Simulation summary

RPBE gives S substituting for Ni at the Σ3 (111)[1-10] symmetric tilt grain boundary in CsCl-type NiAl (one solute atom per 0.57 nm²) (remark: not checked against measurements) a lowest segregation energy, referenced to a substitutional site in bulk NiAl (negative values favour segregation) of -1.31 eV.